Computed values

Compound  Symmetry  Case  Functional  Remark  Result
alpha-aluminum oxide  No. 167  Fe dopant on an Al site (FeAl), charge +2, spin 3/2, about C3 symmetry, nucleus: Al with 6 O at 1.82 to 2.03 Å, 2.84 Å from the atom with the most spin, mean of 3 alike  DD-PBE0 on HSE06 geometries  -  quadrupole coupling eQVzz/h of ²⁷Al -3.04 MHz; net spin on the atom (in its Voronoi cell) 0.003 electrons
wurtzite aluminum nitride  No. 186  N-on-Al antisite (NAl), charge +1, spin 1/2, about Cs symmetry, nucleus: Al with 4 N at 1.86 to 2.11 Å, 3.12 Å from the atom with the most spin  PBEsol on HSE06 geometries  the sign means little, as η is near 1  quadrupole coupling eQVzz/h of ²⁷Al 10.3 MHz